vdW-DF-cx predicts that the (112̄0) surface of Cd₂HgSSe₂ (P3m1) (10.6 Å slab) has an EA of 4.7 eV. LDA predicts that the (001) surface of ordered Sn₀.₇₅Ge₀.₂₅O₂ (Immm) (10.0 Å slab) has an EA of 6.5 eV.